{"compound": "CaF2", "space_group": "Fm-3m", "method": "HSE06@PBE", "theoretical band gap [eV]": 9.51, "lab value": "band gap = 12.5 eV"}
{"compound": "tetragonal TiZrN2", "space_group": "P4/mmm", "method": "PBE", "theoretical band gap [eV]": 0.00}
{"compound": "cubic scandium nitride (ScN)", "space_group": "Fm-3m", "system": "constrained to the NbN lattice", "method": "vdW-DF-cx", "theoretical band gap [eV]": 0.00, "lab value": "unstrained ScN (Fm-3m): band gap = 0.9 eV"}
{"compound": "monoclinic Cu7Zn", "space_group": "P2/m", "method": "r2SCAN", "theoretical band gap [eV]": 0.00}
{"compound": "MgSnS2", "system": "2D sheet, uniaxially strained by +1% along a shortest lattice vector", "method": "HSE06@PBE", "theoretical band gap [eV]": 2.22}
{"compound": "rhombohedral Li2HfMoO6", "space_group": "R-3", "method": "LDA", "theoretical band gap [eV]": 2.16}
{"compound": "aluminum arsenide (AlAs)", "method": "GW (G0W0@PBE)", "theoretical band gap [eV]": 2.06, "lab value": "band gap = 2.16 eV (approximate)"}
{"compound": "tetragonal Ca2SO", "space_group": "P4/mmm", "system": "constrained to the Cd2SO lattice", "method": "WC", "theoretical band gap [eV]": 1.96}
{"compound": "NbTaC2", "space_group": "R-3m", "system": "on the lattice of HfTaC2", "method": "PBEsol", "theoretical band gap [eV]": 0.00}
{"compound": "trigonal Mg2SSe", "space_group": "P3m1", "method": "HSE06@PBE", "theoretical band gap [eV]": 3.67}
{"compound": "trigonal GST-147", "system": "(0001) biaxial strain, ε = +2.4%", "method": "HSE03", "theoretical band gap [eV]": 0.28, "lab value": "GeSb4Te7 (amorphous): optical gap = 0.5 eV (film, optical transmission)"}
{"compound": "monoclinic Ga4SeTe5", "space_group": "Cm", "method": "r²SCAN+rVV10", "theoretical band gap [eV]": 0.00}
{"compound": "Cd2PCl", "system": "2D sheet", "method": "HSEsol", "theoretical band gap [eV]": 0.70}
{"compound": "rhombohedral Li4AgCuAs2", "space_group": "R3m", "system": "constrained to the Li4AgCuSb2 lattice", "method": "r2SCAN", "remark": "doubtful: so small a gap may close between the k-points", "theoretical band gap [eV]": 0.05}
{"compound": "SiO2", "space_group": "P1", "method": "HSE06@PBE", "theoretical band gap [eV]": 7.49, "lab value": "SiO2 (amorphous, fused silica): band gap = 9.0 eV (298 K)"}
{"compound": "trigonal W2S3Te", "space_group": "P-3m1", "system": "ordered P3m1 structure with 5% unlike-atom pairs", "method": "PBE+D3(BJ)", "theoretical band gap [eV]": 0.29}